Simulation summary

| Crystal | Functional | Remark | Result |
|---|---|---|---|
| film of Th2N2Te(101) on AlAs(110) | r2SCAN+rVV10 with HSE06 band edges | - | band offset VBM(Th2N2Te) − VBM(AlAs) 1.28 eV; band offset CBM(Th2N2Te) − CBM(AlAs) 1.35 eV |
| P3121 GeO2(10-10) on F-43m AlP(110) | r2SCAN+rVV10 with HSE06 band edges | - | band offset VBM(GeO2) − VBM(AlP) -2.51 eV; band offset CBM(GeO2) − CBM(AlP) 0.65 eV |
| film of cubic CdSe(110) on SiO2(100) (P41212) | r2SCAN+rVV10 with HSE06 band edges | - | band offset VBM(CdSe) − VBM(SiO2) 3.27 eV; band offset CBM(CdSe) − CBM(SiO2) -2.89 eV |
| P2/c MgWO4(010) on I41/a SrMoO4(101) | r2SCAN+rVV10 with HSE06 band edges | - | band offset VBM(MgWO4) − VBM(SrMoO4) -0.58 eV; band offset CBM(MgWO4) − CBM(SrMoO4) -0.95 eV |
| P-4m2 AlInAs2(100) [zincblende (110)] on P-4m2 InGaAs2(100) [zincblende (110)] | hybrid DFT (HSE06) | not checked against measurements | band offset VBM(AlInAs2) − VBM(InGaAs2) -0.24 eV; band offset CBM(AlInAs2) − CBM(InGaAs2) 0.58 eV |
| P-3m1 CaCd2P2(0001) on P-3m1 SnSe2(0001) | r2SCAN+rVV10 with HSE06 band edges | - | band offset VBM(CaCd2P2) − VBM(SnSe2) 0.87 eV; band offset CBM(CaCd2P2) − CBM(SnSe2) 1.22 eV |
| film of CaSe(100) on MgAl2O4(100) | r2SCAN+rVV10 with HSE06 band edges | - | band offset VBM(CaSe) − VBM(MgAl2O4) 2.78 eV; band offset CBM(CaSe) − CBM(MgAl2O4) -1.65 eV |
| film of Bi2Te2S(0001) on t-HfO2(101) | r2SCAN+rVV10 with HSE06 band edges | - | band offset VBM(Bi2Te2S) − VBM(HfO2) 2.87 eV |
| film of bixbyite-type Pr2O3(110) on rhombohedral LaAlO3(10-14) | r2SCAN+rVV10 with HSE06 band edges | 4f levels left out | band offset VBM(Pr2O3) − VBM(LaAlO3) 0.09 eV; band offset CBM(Pr2O3) − CBM(LaAlO3) -0.11 eV |
| film of Ge(100) on HgCdTe2(001) [zincblende (100)] | r2SCAN+rVV10 with HSE06 band edges | - | band offset VBM(Ge) − VBM(HgCdTe2) 0.70 eV; band offset CBM(Ge) − CBM(HgCdTe2) 0.94 eV |
| film of ScPO4(110) on MgTiO3(01-12) | r2SCAN+rVV10 with HSE06 band edges | - | band offset VBM(ScPO4) − VBM(MgTiO3) -0.62 eV; band offset CBM(ScPO4) − CBM(MgTiO3) 0.82 eV |
| I4/mcm Ba3SiO5(001) on P21 HfZrO4(001) [ferroelectric hafnia (100)] | r2SCAN+rVV10 with HSE06 band edges | - | band offset VBM(Ba3SiO5) − VBM(HfZrO4) 1.96 eV; band offset CBM(Ba3SiO5) − CBM(HfZrO4) 1.18 eV |